First-principles data

We ran SevenNet-0 (machine-learned potential) on orthorhombic Ti3Pb (Cmcm) (remark: doubtful; without LO-TO splitting) and found that its maximum zone-center phonon frequency (no LO-TO splitting) is 193 cm^-1.
We ran DFT (PBEsol) on monoclinic Zr3CN2 (Cm) (remark: without LO-TO splitting) and found that its maximum zone-center phonon frequency (no LO-TO splitting) is 567 cm^-1.
We ran DFT (PBEsol) on orthorhombic VWAuPt (Pmmm) (in the unit cell of VWRhPt) (remark: without LO-TO splitting) and found that its maximum zone-center phonon frequency (no LO-TO splitting) is 257 cm^-1.
When tetragonal Au2AgGa (I4/mmm) is calculated with DFT (r2SCAN) (remark: without LO-TO splitting), the maximum zone-center phonon frequency (no LO-TO splitting) is 153 cm^-1.
When cubic NbMnRuIr (F-43m) is calculated with DFT (PBEsol) (remark: without LO-TO splitting), the maximum zone-center phonon frequency (no LO-TO splitting) is 229 cm^-1.
When orthorhombic ZrO2 (Pca21) (biaxially strained by +0.5% in the (010) plane) is calculated with DFT (r2SCAN) (remark: without LO-TO splitting), the maximum zone-center phonon frequency (no LO-TO splitting) is 723 cm^-1. Measurements on unstrained ZrO2 (monoclinic, P21/c) find a highest zone-centre phonon of 757 cm⁻¹ (highest Raman-active mode, Raman spectroscopy).
When orthorhombic Ga3Al2As5 (Imm2) is calculated with DFT (r2SCAN) (remark: without LO-TO splitting), the maximum zone-center phonon frequency (no LO-TO splitting) is 368 cm^-1.
When SnInBiSe (P3m1) is calculated with rev-vdW-DF2 (remark: without LO-TO splitting), the maximum zone-center phonon frequency (no LO-TO splitting) is 182 cm^-1.